First-principles data

We ran DFT-PBE on LiAgGa$_2$ intermetallic [Fm-3m] (remark: without LO-TO splitting) and found that its top zone-centre optical mode is 278 1/cm.